## amorphous O-Ti (33.3 at.% Ti, balance O), Re substituting for Ti, average over sites
DFT-HSE06 results
remark: this method failed its lab check; a learned potential made the glass
effective correlation energy U (charge +2): 0.57 eV
effective correlation energy U (charge +1): 0.38 eV

## amorphous O-La-Al (20 at.% La and 20 at.% Al, balance O), Zr substituting for Al, average over sites
DFT-HSE06 results
remark: this method failed its lab check; a learned potential made the glass
effective correlation energy U (charge 0): 0.54 eV

## amorphous Si3N4, interstitial Ni, mean over sites
DFT-HSE06 results
remark: this method failed its lab check in oxides; a learned potential made the glass
effective correlation energy U (charge +1): 1.57 eV

## amorphous Si-N-O (40 at.% N and 20 at.% O, balance Si), Si-on-N antisite defect, average over sites
DFT-HSE06 results
remark: this method failed its lab check in oxides; a learned potential made the glass
effective correlation energy U (charge +1): 1.72 eV
effective correlation energy U (charge 0): 0.07 eV

## amorphous O-La-Si (18.2 at.% La and 18.2 at.% Si, balance O), vanadium substituting for La, average over sites
DFT-HSE06 results
remark: this method failed its lab check; a learned potential made the glass
effective correlation energy U (charge +1): 1.11 eV
effective correlation energy U (charge 0): 1.30 eV

## amorphous O-La (40 at.% La, balance O), interstitial H, average over sites
DFT-HSE06 results
remark: this method failed its lab check; a learned potential made the glass
effective correlation energy U (charge 0): -2.00 eV

## amorphous O-Hf-Si (16.7 at.% Hf and 16.7 at.% Si, balance O), Ti substituting for Si, average over sites
DFT-HSE06 results
remark: this method failed its lab check; a learned potential made the glass
effective correlation energy U (charge -1): 0.64 eV

## amorphous O-Al-Hf (25 at.% Al and 12.5 at.% Hf, balance O), O self-interstitial, average over sites
DFT-HSE06 results
remark: this method failed its lab check; a learned potential made the glass
effective correlation energy U (charge -1): -0.55 eV